Ga3InN4 (P-43m); GFN1-xTB (tight binding); volume 13.8 Å³ per atom
Zr2CN (No. 166); LDA (VWN); mean Fermi velocity 8.186 10⁵ m/s